First-principles data

Within DD-r2SCAN, the hydrogen–tantalum complex (H$_\text{i}$–Ta$_\text{Zr}$) in baddeleyite (ZrO$_{2}$) (lowest formation energy configuration for each q) (remark: the supercell may bias an open shell's anisotropy; not checked against measurements) is found to have a slope of the formation energy with tensile biaxial strain in the (001) plane (charge -1, Fermi level at the valence band top) of -73 meV/% and a slope of the formation energy with tensile strain under uniaxial stress along [100] (charge -1, Fermi level at the valence band top) of -57 meV/%. Within DD-r2SCAN, Al on Y's site next to Hf on Y's site in cubic Y2O3 (space group Ia-3) (in its lowest form at each charge) (remark: the supercell may bias an open shell's anisotropy; unreliable, as a carrier is only weakly bound; not checked against measurements) is found to have a slope of the formation energy with tensile biaxial strain in the (001) plane (charge 0, minimum over orientations) of 127 meV/%, a slope of the formation energy with tensile biaxial strain in the (001) plane (charge 0, maximum over orientations) of 154 meV/%, a slope of the formation energy with tensile strain under uniaxial stress along [110] (charge 0, minimum over orientations) of -16 meV/% and a slope of the formation energy with tensile strain under uniaxial stress along [110] (charge 0, maximum over orientations) of 119 meV/%. The potassium–aluminum complex (K$_\text{i}$–Al$_\text{Si}$) in alpha-quartz SiO$_{2}$ (lowest formation energy configuration for each q) was studied in r²SCAN (remark: the supercell may bias an open shell's anisotropy; depends on the cell's size; not checked against measurements), where its slope of the formation energy with tensile biaxial strain in the (001) plane (charge +1, Fermi level at the valence band top) equals -209 meV/%, its slope of the formation energy with tensile strain under uniaxial stress along [100] (charge +1, Fermi level at the valence band top, minimum over orientations) equals -123 meV/% and its slope of the formation energy with tensile strain under uniaxial stress along [100] (charge +1, Fermi level at the valence band top, maximum over orientations) equals -25 meV/%. Within r²SCAN, the calcium–carbon complex (Ca$_\text{Al}$–C$_\text{O}$) in corundum (Al$_{2}$O$_{3}$) (lowest formation energy configuration for each q) (remark: the supercell may bias an open shell's anisotropy; not checked against measurements) is found to have a slope of the formation energy with tensile biaxial strain in the (001) plane (charge -1, Fermi level at the valence band top) of -578 meV/%, a slope of the formation energy with tensile strain under uniaxial stress along [100] (charge -1, Fermi level at the valence band top, minimum over orientations) of -242 meV/% and a slope of the formation energy with tensile strain under uniaxial stress along [100] (charge -1, Fermi level at the valence band top, maximum over orientations) of -172 meV/%.